Calculated properties

According to LAK on r2SCAN geometries, a Ga atom (bonded to 4 O at 1.82 to 1.88 Å) in low-density a-InGaZnO$_{4}$ model with ρ = 4.75 g·cm⁻³ (quenched, defect-free, sample ID 1) (remark: such values missed their lab check; a learned potential made the glass) has a ⁷¹Ga quadrupole coupling constant (C_Q) of -13.4 MHz.